* monoclinic CuRu₂OI₆ (space group P2/m, monoclinic): r²SCAN+rVV10 (remark: the magnetic order is undecided) highest magnetic moment on any atom 0.59 Bohr magnetons, magnetization 0.03 T, modulus of the electron spin polarization P(EF) 46 %
* Ca5Cr3O13 (space group P63/m): r²SCAN highest magnetic moment on any atom 0.53 Bohr magnetons, magnetization 0.08 T, modulus of the electron spin polarization P(EF) 100 %, magnetic energy difference ΔE = E_other − EFM (lowest-energy other order) 4 meV per magnetic atom